First-principles data

| compound | case | functional | remark | result |
|---|---|---|---|---|
| amorphous SiO2 with 4.1 OH groups/nm² | Si atom (in C2H8NSi; bonded to 2 H and N, and to O of the surface) of the adsorbed product of the step O-SiH(NMe2)2* → O-SiH2(NMe2)* + MeN=CH2 (earlier: SiH(NMe2)3 binds at O-H and loses NMe2 as HNMe2), coverage = 0.69/nm2 | HSE06 ΔSCF on r²SCAN+rVV10 geometries | not checked against measurements; one small patch, and a learned potential made the glass; the surface is metastable, as it has a lower form; the product may have lower forms | core-level Si 2p3/2 binding-energy shift (relative to Si bonded to H and 3 N in gaseous SiH(NMe2)3) 1.45 eV |
| clean RuAl(110) | Si atom (bonded to O and 3 C) of intact adsorbed SiMe3(OMe), coverage = 1.00/nm2 | PBEsol ΔSCF on r²SCAN+rVV10 geometries | not checked against measurements; at best metastable, as a reacted form is lower; the hole is probably overscreened in this small cell | core-level Si 2p3/2 binding-energy shift (relative to Si bonded to O and 3 C in gaseous SiMe3(OMe), after adding the adsorbate-free surface's work function) -0.12 eV |
| bare α-Al2O3(0001) | Si atom (bonded to 3 O of the surface) of reacted SiH2 (split into Si (on O) and 2 × H (on Al)), coverage 0.73 per nm² | PBEsol ΔSCF on r²SCAN+rVV10 geometries | not checked against measurements; other products may be lower | core-level Si 2p3/2 binding-energy shift (relative to Si bonded to 2 H in gaseous SiH2) -2.06 eV |
| clean monoclinic HfO2(-111) slab | Si atom (in H6NSi2; bonded to 3 H and N; one of 2 alike) of reacted trisilylamine (split into SiH3 (on O) and H6NSi2 (on Hf)), coverage = 0.76/nm2 | r²SCAN ΔSCF on r²SCAN+rVV10 geometries | not checked against measurements; other products may be lower | core-level Si 2p3/2 binding-energy shift (relative to Si bonded to 3 H and N in gaseous SiH3(NSi2H6)) -1.16 eV; initial-state part of the Si 2p3/2 shift (relative to Si bonded to 3 H and N in gaseous SiH3(NSi2H6)) 0.19 eV; final-state (screening) part of the Si 2p3/2 shift (relative to Si bonded to 3 H and N in gaseous SiH3(NSi2H6)) -1.35 eV |
| bare Si(100) slab with p(2×2) dimer buckling | Si atom (in C3H9Si; bonded to 3 C, and to Si of the surface) of the adsorbed product of the step SiMe3Cl → SiMe3* + Cl*, coverage = 0.85/nm2 | PBEsol ΔSCF on r²SCAN+rVV10 geometries | not checked against measurements; the product may have lower forms | core-level Si 2p3/2 binding-energy shift (relative to Si bonded to 3 C and Cl in gaseous SiMe3Cl) -2.07 eV |
| bare amorphous InGaZnO4 | Si atom (in Cl2HSi; bonded to H and 2 Cl, and to O of the surface) of reacted SiHCl3 (split into Cl2HSi (on O and Zn) and Cl (on Ga)), coverage 0.86 per nm² | HSE06 ΔSCF on r²SCAN+rVV10 geometries | not checked against measurements; one small patch, and a learned potential made the glass; other products may be lower | core-level Si 2p3/2 binding-energy shift (relative to Si bonded to H and 3 Cl in gaseous SiHCl3) -0.83 eV |
| Ru(0001), with a quarter layer of O in hcp hollows (2×2) | Si atom (in Cl4Si2; bonded to 2 Cl and Si, and to 2 Ru of the surface) of reacted Si2Cl6 (split into Cl4Si2 (on O and Ru) and 2 × Cl (on Ru)), coverage 0.99 per nm² | PBEsol ΔSCF on r²SCAN+rVV10 geometries | not checked against measurements; other products may be lower | core-level Si 2p3/2 binding-energy shift (relative to Si bonded to 3 Cl and Si in gaseous Si2Cl6, after adding the adsorbate-free surface's work function) -3.10 eV |
| clean (110) surface of molybdenum | Si atom (bonded to N and 3 C) of intact adsorbed SiMe3(NEt2), coverage = 0.89/nm2 | PBEsol ΔSCF on r²SCAN+rVV10 geometries | not checked against measurements; the hole is probably overscreened in this small cell | core-level Si 2p3/2 binding-energy shift (relative to Si bonded to N and 3 C in gaseous SiMe3(NEt2), after adding the adsorbate-free surface's work function) 0.22 eV |